Calculated properties

1. gas-phase Cp protonolysis CpRh(CH2=CHCH=CH2) + CH₃CH₂OH → Rh(CH₂CHCHCH₂)(CH₃CH₂O) + CpH: ωB97M-V//ωB97X-D3(BJ) Eckart tunneling factor at the highest transition state (100 °C) 1, Eckart tunneling factor at the highest transition state (200 °C) 1, Eckart tunneling factor at the highest transition state (300 °C) 1, Eckart tunneling factor at the highest transition state (400 °C) 1
2. Si segregated at the Σ9 (114)[11̄0] symmetric tilt grain boundary in fcc Cu, 1.08 nm² per solute atom: GGA-PBEsol (remark: only its sign in r2SCAN was checked against measurements) Rice-Wang change in the work of separation per solute atom (negative if embrittling) (solute left where the cleavage finds it) -0.16 eV
3. amorphous InZnO_x (In/Zn = 1/5), O atom (of a hydroxyl; neighbours Zn at 2.01 Å (which has 4 O), Zn at 2.06 Å (4 O), In at 2.17 Å (5 O); H at 0.999 Å; 1.0 Å from the defect) at an O vacancy holding two H (charge +2; as one H on metal and a hydroxyl; the missing O was bonded to 4 Zn; nearest metals Zn at 1.9 Å, Zn at 2.0 Å, Zn at 2.2 Å, Zn at 2.4 Å and Zn at 2.7 Å): LAK on r2SCAN geometries (remark: such values missed their lab check; a learned potential made the glass) quadrupole coupling C_Q of ¹⁷O -5.08 MHz, field-gradient asymmetry η 0.41
4. HfZrO₄ (#7), point defect N_O, Hf2Zr2-coordinated O site (⟨d⟩ 2.19 Å), then after e⁻ capture a Hf2Zr2-coordinated O site (⟨d⟩ 2.19 Å), net magnetization 0 μB at charge +5, 1 μB at charge +4, charge +4 in a metastable form: HSE (remark: it has rearranged away from the named sites; one charge is never the lowest (negative U); an unsure charge correction; the carrier changes its orbital on the way; a lower structure may be missing; the host also self-traps holes; such barriers missed their lab check, and real ones can be far lower) classical capture barrier from the configuration-coordinate curves (hole capture at charge +4) 1.86 eV, Marcus capture barrier (hole capture at charge +4) 1.32 eV
5. ruthenium on W sites in the tetragonal WSi₂(110) / N-terminated TiN(111) coincidence interface, solute at its lowest-energy site, one per 0.71 nm², with TiN strained 1.2% and 0.4% to fit a 4:9 surface-cell match at 0.2° rotation: r²SCAN (remark: an idealized interface, with no sites tried inside the TiN) shortest Ru-Si distance from the solute 2.31 Å, shortest Ru-W distance from the solute 3.03 Å, Bader charge of the Ru solute -1.07 e, Hirshfeld magnetic moment of the Ru solute 0.00 μB, Voronoi volume of the Ru solute 13.0 Å³
6. CuAl₂ (#140), substrate-free layer, 1.12 nm thick, parallel to the (101) plane, slab of 18 atomic layers cleaved to leave Al 0.34 Å above the underlying Cu plane on each face, upper face carrying an ordered array of 4.3 N adatoms per nm²: r²SCAN (remark: not checked against measurements; partly reconstructed from the ideal cut; for the clean film: partly reconstructed from the ideal cut) adsorption energy per N atom (against ½ N2, negative if bound, without zero-point energy) -0.87 eV
7. monoclinic ZrO₂, (Fᵢ–F_O) defect complex, charge -1, spin 1/2, on the O site with 3 Zr at a mean 2.09 Å, about C1 symmetry, nucleus: Zr with 7 O at 2.05 to 2.21 Å, 4.08 Å from the atom with the most spin: HSE net spin on the atom (in its Voronoi cell) 0.009 electrons, net s spin on the atom (in its PAW sphere) 0.002 electrons, net d spin on the atom (in its PAW sphere) 0.007 electrons
8. wurtzite AlN (P63mc), Sc on Al's site next to Si on Al's site, charge 0, spin 1/2, about C1 symmetry, nucleus: Al with 4 N at 1.87 to 1.90 Å, 5.29 Å from the atom with the most spin: HSE quadrupole coupling eQVzz/h of ²⁷Al 2.54 MHz, field-gradient asymmetry η 0.72, net spin on the atom (in its Voronoi cell) 0.007 electrons, net s spin on the atom (in its PAW sphere) 0.003 electrons, net p spin on the atom (in its PAW sphere) 0.002 electrons
9. CH₂C(C)CH₂* dissociating to CH₂C(C)CH* + H* on Al/Cu-terminated η2-CuAl(001) (b < c < a): rev-vdW-DF2 C-H distance in the transition state (breaking bond) 1.87 Å, magnitude of the transition state's imaginary frequency (rigid slab) 808 cm-1, net Bader charge on the adsorbate in the transition state -2.88 e, zero-point correction to the forward barrier -0.21 eV
10. Ce_Zn-doped MgZnO₂ (Pmc2_1, 3.12% of Zn sites, 6.6×10^20 cm^-3), ordered alloy, neutral dopants in a periodic supercell, undoped r2SCAN lattice parameters, without SOC: LAK on r2SCAN geometries (remark: not checked against measurements) Fermi level above the conduction band edge (undoped host with as many electrons in jellium) 0.741 eV
11. O diffusion along the coherent interface of W(001) with TiN(001), commensurate 1:1 interface supercell, rotated 0°, TiN strained 5.9%/5.9%: RPBE (remark: the same calculation in r2SCAN missed its lab check; an idealized interface) activation energy including any defect formation (along [010]) 0.36 eV, activation energy including any defect formation (along [-100]) 0.36 eV, activation energy in the easiest direction minus the bulk's 0.15 eV, activation energy in the easiest direction minus the bulk's, plus the segregation energy -1.30 eV
12. Re (#194), substrate-free layer, 0.45 nm thick, parallel to the (0001) plane, 2-layer slab at 300 K, current in the [112̄0] direction: PBEsol on rescaled r2SCAN geometries (remark: not checked against measurements) ballistic conductance per width 9.43 G₀/nm, ballistic conductance per cross-sectional area 1.64 ×10¹⁵ S/m², ratio to the bulk's ballistic conductance per area 1.42, ratio to the bulk's conductivity (at the same constant relaxation time) 1.32
13. bilayer of H-MoSTe (S-Mo-Te from the bottom) on H-MoSTe (Te-Mo-S from the bottom) in AbA AbA stacking, stacking sequence read from the bottom up, capital letters denote anions: HSE06-D3(BJ) on r2SCAN+rVV10 geometries (remark: not checked against measurements; sensitive to the layer spacing, which this method didn't relax) energy relative to AbA BcB stacking 143.20 meV per unit cell
14. pre-reactive complex for gas-phase ligand exchange between ReF₆ and AlH₃ to form ReHF₅ and AlH₂F, total electron spin 1/2: ωB97X-D3(BJ) entropy at 298 K and 1 bar relative to the separated reactants -111.1 J/(mol K), total Hirshfeld charge on the first reactant's atoms 0.23 e, net spin population on the first reactant's atoms 1.00
15. reaction Mo(PhEt)2* → Mo(PhEt)* + PhEt* on Mo(321) precovered with 9.0 NH per nm², 1.67 nm² cell, PhEt: ethylbenzene: harmonic transition-state theory on rev-vdW-DF2 (remark: this method missed its lab check on clean surfaces' barriers; the saddle has no imaginary mode on a rigid slab; the layer rearranges into a higher form than its reference, and a lower one may exist; the search may have missed a lower arrangement of the layer; getting through the layer probably has a higher barrier; may be too fast, as any rise to the separated fragments isn't counted) log10 of the forward rate constant in s⁻¹ (200 °C) 10.9, log10 of the forward rate constant in s⁻¹ (300 °C) 10.9, log10 of the forward rate constant in s⁻¹ (400 °C) 10.9, log10 of the reaction probability per collision from the gas (300 °C, if the layer doesn't block it) -1.4
16. hydrogen interstitial near the interface between orthorhombic HfO₂(100) and amorphous SiO₂, 6.1 Å into the orthorhombic HfO2 from interface 2, bonded to 1 O at charge +1, bonded to 2 Hf at charge -1, Fermi level at the VBM of orthorhombic HfO2, against H2 molecules: HISS (remark: one site in one model; its depth differs with its charge; not checked against measurements) formation energy (charge +1) -3.43 eV
17. (111) face of bare silver, ordered monolayer of the amine C4H11N (R-NH2 → RNH2*, R = butyl), 1-molecule cell, 4.63 molecules/nm²: optB88-vdW on rev-vdW-DF2 geometries (remark: not checked against measurements; noisy by about 0.05 eV) work function of the uncoated surface 4.78 eV
18. chlorinated rutile TiO2(110), with 2.6 terminal Cl and 2.6 bridging Cl per nm², surface Ti atom (bonded to 5 O, and to O of the adsorbate; 2.5 Å below the adsorbate-free surface's top heavy atom) beside intact adsorbed EtOH, adsorbed at a surface density of 0.87 × 10¹⁴ per cm²: HSE06 ΔSCF on r2SCAN+rVV10 geometries (remark: its lab check passed, but had no case like this; its calibration, in a metal, may not carry over; less sure, as electrons probably drifted into a level that the hole pulls down; less sure for a transition metal in a compound) core-level Ti 2p3/2 binding energy (from the vacuum level of the adsorbate-free surface, calibrated to one measured line) 464.85 eV
19. amorphous InGaO_x (In/Ga = 1/2), O atom (bonded to 2 In and 1 Ga; 3.43 Å from the defect) at an O vacancy holding one H (charge -1; as H on metal; the missing O was bonded to 2 In and 2 Ga; nearest metals In at 1.8 Å, Ga at 2.0 Å, In at 2.1 Å, Ga at 2.5 Å and Ga at 3.7 Å): LAK on r2SCAN geometries (remark: such values missed their lab check; a learned potential made the glass; metals trap two of the electrons, and in HSE06 such forms are almost never as stable as charge +1) quadrupole coupling C_Q of ¹⁷O 5.73 MHz
20. gaseous AlMe2(OAc), name: (acetato)dimethylaluminium: binary-encounter-Bethe (BEB) theory on G0W0 levels//ωB97X-D3(BJ) (remark: not checked against measurements) total electron-impact ionization cross section at 12 eV 0.349 Å², total electron-impact ionization cross section at 15 eV 1.82 Å², total electron-impact ionization cross section at 20 eV 5.53 Å², total electron-impact ionization cross section at 30 eV 11.1 Å², total electron-impact ionization cross section at 50 eV 15.7 Å², total electron-impact ionization cross section at 70 eV 16.8 Å²
21. amorphous InGaO_x (In/Ga = 1/1), O atom (bonded to 3 In at 2.05 to 2.22 Å), defect-free, melt-quenched sample 6: LAK on r2SCAN geometries (remark: such values missed their lab check; a learned potential made the glass) quadrupole coupling C_Q of ¹⁷O -3.54 MHz
22. GaAlAs2 (P-4m2) with Cd on 6.25% of the Al sites (6.8×10²⁰ cm⁻³), ordered alloy, periodic array of neutral dopants, at the undoped r2SCAN lattice, site symmetry -42m: r²SCAN (remark: not checked against measurements) mean nearest-neighbor distance of Cd 2.581 Å, displacement of Cd from the lattice site 0.00 Å, mean nearest-neighbor distance of the replaced atom in the undoped host 2.454 Å
23. gallium adatom on palladium (100): GGA-PBEsol distance to the nearest Pd atom (at the easiest hop's saddle) 2.37 Å, height above the clean surface's outermost atom (at the easiest hop's saddle) 1.91 Å, Bader charge (at the easiest hop's saddle) 0.50 e, magnitude of its Hirshfeld spin moment (at the easiest hop's saddle) 0.00 μB
24. InGaZnO₄ (#10), (W_In–N_O) defect complex, Ga and Zn ordered in rows, charge +1, spin 1/2, on the In site with 6 O at a mean 2.19 Å and the O site with 1 Ga and 3 In at a mean 2.15 Å, about Cs symmetry, nucleus: O with 1 W at 2.02 Å, 1 Zn at 2.04 Å and 2 In at 2.22 to 2.23 Å, 2.02 Å from the atom with the most spin, mean of 2 alike: HSE (remark: sensitive to the k-mesh) principal ¹⁷O hyperfine value (smallest in size) 0.90 MHz, principal ¹⁷O hyperfine value (middle in size) 2.13 MHz, principal ¹⁷O hyperfine value (largest in size) -11.2 MHz, core-polarization part of the isotropic ¹⁷O hyperfine coupling 1.15 MHz